Calculated properties

Crystal; Symmetry; System; Theory; Remark; Result
Sc2AuAl3; R-3m; In substituting for Au, 1 in 8; r2SCAN; -; DOS within ~0.4 eV of E_F 0.644 states/eV per atom
MgHfZn2; P4/mmm; -; GAM; -; DOS within ~0.4 eV of E_F 0.391 states/eV per atom
ordered Hf0.25Zr0.5Ti0.25Si2; Amm2; -; TM; -; DOS within ~0.4 eV of E_F 0.282 states/eV per atom
TiTa2Ru6Al3; P-3m1; -; vdW-DF3-opt2; -; DOS within ~0.4 eV of E_F 0.503 states/eV per atom
Mg2La3Au3Sn; Amm2; Ag_{Mg}, substituted fraction x = 1/8; BEEF-vdW; -; DOS within ~0.4 eV of E_F 0.688 states/eV per atom
Sc2Ti2Sn2O; I4/mmm; F substituting for O, 1 in 5; r2SCAN; -; DOS within ~0.4 eV of E_F 0.858 states/eV per atom
Ta3TiV2C6; P3m1; -; r2SCAN+rVV10; -; DOS within ~0.4 eV of E_F 0.395 states/eV per atom
La3RuIn; R3c; Pb_{In}, substituted fraction x = 1/6; MS1; -; DOS within ~0.4 eV of E_F 0.748 states/eV per atom
Ni6In2SnSb; P-6m2; neutral Sb-on-In antisite, 30-atom cell; PBEsol; -; DOS within ~0.4 eV of E_F 0.593 states/eV per atom
ScZrP2; R-3m; neutral Zr vacancy, 52-atom cell; HSE06; -; DOS within ~0.4 eV of E_F 0.245 states/eV per atom
RuCo2PtSi2; P4mm; -; TASK; -; "DOS within ~0.4 eV of E_F 0.602 states/eV per atom; spin polarisation of the electronic states near the Fermi level -17.05 %; maximum local spin moment 1.088 Bohr magnetons"
NbMo7; P4/mmm; Ti_{Mo} (site 1 of 4), substituted fraction x = 1/28; PBEsol; -; DOS within ~0.4 eV of E_F 0.525 states/eV per atom
Cu2Bi5O12; C2/m; neutral v_{O} (next to 2 Bi and 2 Cu), supercell of 38 atoms; PBEsol; -; "DOS within ~0.4 eV of E_F 0.422 states/eV per atom; spin polarisation of the electronic states near the Fermi level -4.68 %; net spin magnetization integrated over the cell 3.908 Bohr magnetons; maximum local spin moment 0.800 Bohr magnetons"
WNiAl2; Fm-3m; -; LDA; -; DOS within ~0.4 eV of E_F 0.850 states/eV per atom
Ga6N5Sb; Pm; neutral v_{N} (site 5 of 5), supercell of 24 atoms; HSE06; -; DOS within ~0.4 eV of E_F 0.070 states/eV per atom
tetragonal spinel ZnV2O4; -; Ni_{V}, substituted fraction x = 1/8; r2SCAN; not the ground state; "DOS within ~0.4 eV of E_F 0.294 states/eV per atom; spin polarisation of the electronic states near the Fermi level 99.91 %; net spin magnetization integrated over the cell 15 Bohr magnetons; maximum local spin moment 1.668 Bohr magnetons"
Mn2Co4ZnIn; P4/mmm; -; WC; -; "DOS within ~0.4 eV of E_F 1.085 states/eV per atom; spin polarisation of the electronic states near the Fermi level 30.96 %; maximum local spin moment 2.792 Bohr magnetons"
TaSnS3Se; P3m1; Pb_{Sn}, substituted fraction x = 1/4; vdW-DF2; -; DOS within ~0.4 eV of E_F 0.405 states/eV per atom
PdTl2F5; P4/mmm; -; r2SCAN; -; DOS within ~0.4 eV of E_F 0.098 states/eV per atom
FeCo2Ge2; Pmma; Rh_{Co} (11-fold site), substituted fraction x = 1/12; r2SCAN; -; "DOS within ~0.4 eV of E_F 0.602 states/eV per atom; spin polarisation of the electronic states near the Fermi level -33.03 %; net spin magnetization integrated over the cell 22.24 Bohr magnetons; maximum local spin moment 2.863 Bohr magnetons"
SrCa3Pt; Pm-3m; -; PBEsol; -; DOS within ~0.4 eV of E_F 0.670 states/eV per atom
BaZn5; Cmcm; Ga substituting for Zn (site 2 of 3), 1 in 20; PBEsol; -; DOS within ~0.4 eV of E_F 0.355 states/eV per atom
Au4Ag7; P-6m2; Pt_{Au} (11-fold site), substituted fraction x = 1/16; optB86b-vdW; -; DOS within ~0.4 eV of E_F 0.288 states/eV per atom
CoCu3Al4; P4/mmm; Si_{Al} (next to 6 Al and 8 Cu), substituted fraction x = 1/16; r2SCAN; -; "DOS within ~0.4 eV of E_F 0.218 states/eV per atom; spin polarisation of the electronic states near the Fermi level 4.08 %; net spin magnetization integrated over the cell 2.692 Bohr magnetons; maximum local spin moment 0.862 Bohr magnetons"